Simulation summary

At the DFT (r2SCAN) level, Sb solute at the (10-11)[1-210] symmetrical tilt grain boundary in hcp Ru (substituting on the most open Ru site, one solute atom per 0.66 nm²) (remark: this method missed its lab check) shows a segregation energy from a substitutional site in bulk Ru (negative if bound) of -0.12 eV.